- NaSi2N3 (P6_1): G₀W₀@r2SCAN calculated least direct gap by G0W0 with spin-orbit coupling 5.61 eV, calculated excess of the least direct gap over the band gap by G0W0 with spin-orbit coupling 0.00 eV